Simulation summary

m-hafnium dioxide, complex formed by a fluorine substitutional on oxygen and a lanthanum substitutional on hafnium, charge +1, spin 1/2, on the O site with 3 Hf at a mean 2.08 Å, about C1 symmetry, nucleus: Hf with 7 O at 2.01 to 2.32 Å, 2.11 Å from the atom with the most spin by DD-PBE0 on HSE06 geometries (remark: the isotropic part lacks core polarization) -> A$_{iso}$(¹⁷⁷Hf) -23.4 MHz, axial part (A∥ − A$_{iso}$)/2 of the ¹⁷⁷Hf hyperfine tensor 1.21 MHz
ordered Hf$_{0.5}$Zr$_{0.5}$O$_2$ (#7), complex formed by a lanthanum substitutional on zirconium and hydrogen at an interstitial site, polar orthorhombic phase, Hf and Zr in alternate (001) planes, charge -1, spin 1/2, about C1 symmetry, nucleus: Hf with 7 O at 2.06 to 2.23 Å, 3.37 Å from the atom with the most spin by HSE06 (remark: hardly checked against measurements for such a metal; this charge is never the stable one; the isotropic part lacks core polarization) -> A$_{iso}$(¹⁷⁷Hf) 22.7 MHz, axial part (A∥ − A$_{iso}$)/2 of the ¹⁷⁷Hf hyperfine tensor -0.86 MHz
zircon-type hafnium orthosilicate, complex formed by an aluminum substitutional on silicon and a phosphorus substitutional on silicon, charge +1, spin 1/2, about Cs symmetry, nucleus: Hf with 8 O at 2.06 to 2.29 Å, 2.2 Å from the atom with the most spin by HSE06 (remark: the isotropic part lacks core polarization) -> A$_{iso}$(¹⁷⁷Hf) -14.1 MHz, axial part (A∥ − A$_{iso}$)/2 of the ¹⁷⁷Hf hyperfine tensor -0.82 MHz